First-principles data

formula	space group	method	result
B2 RhSc	No. 221	r2SCAN	3d-projected electron count per Sc site in the occupied bands 1.8; occupied Sc 3d band centre relative to EF -2.74 eV; 4d-projected electron count per Rh site in the occupied bands 8.4; occupied Rh 4d band centre relative to EF -2.97 eV
InAuPt4	No. 11	r2SCAN	5p-projected electron count per In site in the occupied bands 2.2; occupied In 5p band centre relative to EF -4.70 eV
SnAl2SrS6	No. 15	r²SCAN+rVV10	3p-projected electron count per Al site in the occupied bands 1.6; 5s-projected electron count per Sn site in the occupied bands 1.2; centroid of the occupied Sn 5s PDOS (E_VBM = 0) -7.72 eV; 5p-projected electron count per Sn site in the occupied bands 1.9; 3p-projected electron count per S site in the occupied bands 4.8; centroid of the occupied S 3p PDOS (E_VBM = 0) -2.01 eV
Al2CeBa3O8	No. 164	r2SCAN	3p-projected electron count per Al site in the occupied bands 0.8; centroid of the occupied Al 3p PDOS (E_VBM = 0) -2.81 eV; 2p-projected electron count per O site in the occupied bands 5.1; centroid of the occupied O 2p PDOS (E_VBM = 0) -1.94 eV
InZnTiHf	No. 99	r2SCAN	5d-projected electron count per Hf site in the occupied bands 3.4; occupied Hf 5d band centre relative to EF -1.79 eV; 3d-projected electron count per Ti site in the occupied bands 3.0; occupied Ti 3d band centre relative to EF -1.48 eV; 3d-projected electron count per Zn site in the occupied bands 9.9; occupied Zn 3d band centre relative to EF -7.24 eV
GaZnAg2Ba	No. 44	r2SCAN	5p-projected electron count per Ba site in the occupied bands 6.0; occupied Ba 5p band centre relative to EF -13.66 eV; 4d-projected electron count per Ag site in the occupied bands 9.9; occupied Ag 4d band centre relative to EF -4.93 eV; 3d-projected electron count per Zn site in the occupied bands 10; occupied Zn 3d band centre relative to EF -7.33 eV
PuTlNaCl6	No. 163	r²SCAN+U	3p-projected electron count per Cl site in the occupied bands 5.4; centroid of the occupied Cl 3p PDOS (E_VBM = 0) -1.68 eV
RhY4Te2Se	No. 10	r²SCAN+rVV10	5p-projected electron count per Te site in the occupied bands 4.6; occupied Te 5p band centre relative to EF -3.83 eV; 4p-projected electron count per Se site in the occupied bands 4.6; occupied Se 4p band centre relative to EF -4.81 eV